Calculations on the (1 1 0) surface plane of TaMoNiAl in F-43m, cubic (4.3 Å thick layer) with vdW-DF3-opt2 yield an average DOS within approximately ±0.2 eV of the Fermi level of 0.743 states/eV per atom.
Calculations on the (100) surface of NiCu2Al in I-4m2 (3.6 Å film) with MS-PBEl yield an average DOS within approximately ±0.2 eV of the Fermi level of 0.547 states/eV per atom.
Calculations on the (1 0 0) surface plane of YNiSiN in P4/nmm, tetragonal (5.4 Å thick layer) with HSE06 (remark: doubtful) yield an average DOS within approximately ±0.2 eV of the Fermi level of 0.277 states/eV per atom.
With r2SCAN+SOC, we obtain for the (11-20) surface plane of LaPtPdIn in P-6m2, hexagonal (6.9 Å thick layer) an average DOS within approximately ±0.2 eV of the Fermi level of 0.551 states/eV per atom.
Calculations on the (1 0 0) surface plane of BaCu2P2 in I4/mmm, tetragonal (7.9 Å thick layer) with HSE06 (remark: doubtful) yield an average DOS within approximately ±0.2 eV of the Fermi level of 0.355 states/eV per atom.
With PBEsol, we obtain for Hf2ZnC in R-3m, rhombohedral an average DOS within approximately ±0.2 eV of the Fermi level of 0.413 states/eV per atom, a ⟨vF⟩ of 4.266 10⁵ m/s, a Voigt–Reuss–Hill shear modulus of 79.21 GPa, an E_Hill of 198.0 GPa, an elastic stiffness coefficient c11 of 303.6 GPa and an elastic stiffness coefficient c12 of 72.74 GPa.
Calculations on a (110)-oriented film of V2Mo (t ≈ 11 Å, outermost V atoms replaced with Nb) with rev-vdW-DF2 yield an average DOS within approximately ±0.2 eV of the Fermi level of 0.842 states/eV per atom.
With r2SCAN-L, we obtain for the (1 0 0) surface plane of HfCuSi2 in P4/nmm, tetragonal (5.5 Å thick layer) an average DOS within approximately ±0.2 eV of the Fermi level of 0.552 states/eV per atom.
With r²SCAN, we obtain for the (10-10) surface plane of Hf6PtP2 in P-62m, hexagonal (19.0 Å thick layer) an average DOS within approximately ±0.2 eV of the Fermi level of 0.693 states/eV per atom.
With optB86b-vdW, we obtain for L12 ZrPt3 an average DOS within approximately ±0.2 eV of the Fermi level of 0.181 states/eV per atom and a ⟨vF⟩ of 3.599 10⁵ m/s.
Calculations on the (11-20) surface plane of Ru6Pt in R-3m, rhombohedral (5.4 Å thick layer) with HSE06 yield an average DOS within approximately ±0.2 eV of the Fermi level of 0.891 states/eV per atom.
With PBEsol, we obtain for Zn2VO4 in C2/m, monoclinic an average DOS within approximately ±0.2 eV of the Fermi level of 0.454 states/eV per atom, a spin polarization ratio near the Fermi energy of 100 %, a Voigt–Reuss–Hill shear modulus of 36.47 GPa, an E_Hill of 97.17 GPa, a maximum atom-resolved spin moment of 0.869 Bohr magnetons and a VRH Poisson's ratio of 0.332.
With r2SCAN+SOC, we obtain for the (0 0 1) surface plane of HfTiGe in I4/mmm, tetragonal (14.7 Å thick layer) an average DOS within approximately ±0.2 eV of the Fermi level of 0.826 states/eV per atom.
Calculations on Sn2HgBi2 in P-1, triclinic with OFR2 yield an average DOS within approximately ±0.2 eV of the Fermi level of 0.473 states/eV per atom.
With r2SCAN+rVV10, we obtain for the (0001) surface plane of D019 Co3Pt in P63/mmc, hexagonal (6.1 Å thick layer) (remark: doubtful) an average DOS within approximately ±0.2 eV of the Fermi level of 0.503 states/eV per atom and a spin polarization ratio near the Fermi energy of -65.88 %.
Calculations on a (010) film of Ni2SnSb (about 10 Å thick (on the ordered crystal's own axes)) with PBEsol yield an average DOS within approximately ±0.2 eV of the Fermi level of 0.591 states/eV per atom.